First-principles data

| Compound | Symmetry | System | Method | Remark | Result |
|---|---|---|---|---|---|
| Co2Ni2GeSi3 | Pm | - | r²SCAN+rVV10+SOC | - | density of electronic states g(E) within roughly 0.4 eV on either side of the Fermi level 0.311 states/eV per atom |
| W2Ir9Pt | P4/mmm | - | HISS | - | density of electronic states g(E) within roughly 0.4 eV on either side of the Fermi level 0.385 states/eV per atom |
| Fe4Pt4Ni5 | P-1 | neutral vacancy on the Fe sublattice, periodic cell with 26 atoms | PBEsol | doubtful: it relaxed to a cell whose proportions differ from the given one's by over 8% | density of electronic states g(E) within roughly 0.4 eV on either side of the Fermi level 0.929 states/eV per atom; spin polarization around the Fermi energy -42.87 %; net μ_spin per cell 29.86 μB; largest on-site spin moment 2.979 μB |
| NbRh | P4/mmm | Rh-site Sb, 1-in-16 replacement | PBEsol | - | density of electronic states g(E) within roughly 0.4 eV on either side of the Fermi level 0.791 states/eV per atom |
| Zr3NbGa2C2 | P3m1 | neutral C vacancy (next to 6 Zr), 32-atom cell | r²SCAN | - | density of electronic states g(E) within roughly 0.4 eV on either side of the Fermi level 0.400 states/eV per atom |
| Ir4Cu | I4/m | - | HSE06 | - | density of electronic states g(E) within roughly 0.4 eV on either side of the Fermi level 0.644 states/eV per atom |
| TaTiRu2 | P4/mmm | - | HSE06 | - | density of electronic states g(E) within roughly 0.4 eV on either side of the Fermi level 0.706 states/eV per atom |
| ScPd6Sn2 | P-62m | - | LDA | - | density of electronic states g(E) within roughly 0.4 eV on either side of the Fermi level 0.319 states/eV per atom |